DFT results

HgSSeZn in R3m, rhombohedral
functional: CHGNet 0.3.0 (machine-learned potential)
atomic volume: 24.9 Å³/atom